DFT results

Nb3Ni3C [Fd-3m] / r2SCAN meta-GGA / nearest neighbours (Nb–C): 2.16 Å / nearest neighbours (Ni–Ni): 2.43 Å
AgIn₂Bi [R3m, #160] / r2SCAN+rVV10 / nearest neighbours (Ag–In): 2.86 Å / nearest neighbours (Ag–Bi): 3.02 Å
Rh2VIn [P4/mmm] / r2SCAN meta-GGA / nearest neighbours (Rh–V): 2.60 Å / nearest neighbours (Rh–In): 2.84 Å
Y₄Ni₁₃C₄ [Cmmm, #65] / r2SCAN meta-GGA / nearest neighbours (C–C): 1.36 Å / nearest neighbours (Ni–C): 1.86 Å / nearest neighbours (Ni–Ni): 2.39 Å / nearest neighbours (Y–Ni): 2.63 Å
Cu₆RhF₁₂ [R3̄, #148] / r2SCAN meta-GGA / nearest neighbours (Cu–F): 1.95 Å / nearest neighbours (Rh–F): 2.00 Å
Ba₂Sr₃CaMg₂Si₄O₁₆ [Pm, #6] / r2SCAN meta-GGA / nearest neighbours (Si–O): 1.60 Å / nearest neighbours (Mg–O): 2.05 Å / nearest neighbours (Ca–O): 2.27 Å / nearest neighbours (Sr–O): 2.36 Å / nearest neighbours (Ba–O): 2.78 Å
Mn2Se2S [R-3m] / r2SCAN+rVV10 / nearest neighbours (Mn–Se): 2.49 Å / nearest neighbours (Mn–S): 2.58 Å
ZrAs [R3m] / r2SCAN meta-GGA / nearest neighbours (Zr–As): 2.67 Å